First-principles data

Formula  Symmetry  Functional  Remark  Energy of mixing from PtS and PtSe in the P42/m structure [meV/atom]
ordered PtSe0.125S0.875  P1  SCAN  doubtful: it includes the strain energy of another functional's geometry  6.617